Computed values

Al1 As1 In3 P3 in Cm, monoclinic, (010) plane strained biaxially by -1.2% by HSE06@PBE -> computed smallest direct gap 1.651 eV